{"formula": "Ba2NiPtO6", "sg": "P3m1", "xc": "PBEsol", "formation energy [eV atom⁻¹]": -1.7}
{"formula": "FrRbO4", "sg": "C2/m", "case": "Cl substituting for O (site 1 of 2), 1 in 16", "xc": "MN15-L", "density of states N(E) averaged over approximately EF ± 0.4 eV [states/eV per atom]": 1.255}
{"formula": "LaAg2Zn2 (100) surface", "sg": "I4/mmm", "case": "4.3 Å thick film", "xc": "r2SCAN+SOC", "density of states N(E) averaged over approximately EF ± 0.2 eV [states/eV per atom]": 0.841}
{"formula": "In5AlN3P3", "sg": "P3m1", "case": "neutral antisite indium on the phosphorus sublattice (site 3 of 3), 36-atom simulation cell, with respect to the elemental phases", "xc": "SG4", "remark": "doubtful: it includes the strain energy of another functional's geometry", "formation energy E_f [eV]": 3.4}
{"formula": "Sr2Pt4NiGa3", "sg": "P-4m2", "xc": "N12", "density of states N(E) averaged over approximately EF ± 0.4 eV [states/eV per atom]": 0.542}
{"formula": "marcasite-type NiSe2 (001) surface", "sg": "Pnnm", "case": "9.1 Å thick film", "xc": "vdW-DF-cx", "density of states N(E) averaged over approximately EF ± 0.2 eV [states/eV per atom]": 0.719}
{"formula": "Y2S3", "sg": "Pnma", "case": "As substituting for S (5-fold site), 4.17% As", "xc": "PBEsol", "total magnetic moment per cell [μB]": 1, "largest local spin magnetic moment μ_spin [μB]": 0.376}
{"formula": "MgCdPbHgSe4", "sg": "I-4", "xc": "PBEsol", "remark": "doubtful", "electron band mass [mₑ]": 0.61}